Computed values

DFT (LDA) gives a (100)-cut slab of LuSn2Zn (about 8 Å thick) a work function of 4.2 eV.
DFT (r2SCAN) gives neutral In(Mg) in rhombohedral GeIn2MgO6 (space group #146) (40-atom cell, from the pure elements) a formation energy of 4.3 eV.
hybrid DFT (HSE06) predicts that the (110) cubic GaNiPdSc surface (space group #216) (6.5 Å film) has a calculated band gap of 0.0 eV.
rVV10 predicts that a neutral In interstitial in InGa7Te2Se6 (space group P3m1) (48-atom cell) has a calculated gap between filled and empty levels of 0.000 eV.
hybrid DFT (HSE06) predicts that a neutral Fe vacancy in FeCo3PtNi3 (space group R-3m) (32-atom cell) (remark: doubtful) has a net spin moment of the cell of 44.43 μB.
hybrid DFT (HSE06) gives As(Te) in tetragonal LaO2TeY (space group #107) (1 in 5) a calculated widest gap near the Fermi level of 1.575 eV, a calculated gap between filled and empty levels of 0.000 eV, a net spin moment of the cell of 1 μB and a largest spin moment on one atom of 0.512 μB.
rMGGAC gives a (110) film of RuB2 (about 7 Å thick, with P for the outermost B) a calculated band gap of 0.0 eV.
DFT (r2SCAN) predicts that monoclinic Co4FePd3 (space group #6) has a lattice constant a of 4.532 Å, a lattice constant b of 2.669 Å, a lattice constant c of 8.613 Å, a density of 9.910 g/cm³, a mean distance to the nearest neighbour of 2.515 Å and a mean distance from Pd to its 12 nearest neighbours of 2.641 Å.
hybrid DFT (HSE06) predicts that a K atom occupying a Rb lattice site in tetragonal RbCuC2 (space group #131) (1/8 substitution) (remark: doubtful: it includes the strain energy of another functional's geometry) has a substitution energy of 0.0 eV.
DFT (r2SCAN) gives Cd substituting for Sn (site 1 of 8) in AuCuSn2 (space group P3m1) (1 in 24) (remark: doubtful) a substitution energy of 0.0 eV.
HSEsol+SOC gives an atomically thin sheet of monoclinic HfS4Se4Sn3 (space group #8) (1 layer) an electron affinity of 5.7 eV.
hybrid DFT (HSE06) predicts that tetragonal BSe4Y5 (space group #87) has a density of states within about 0.4 eV of the Fermi level of 0.280 states/eV per atom.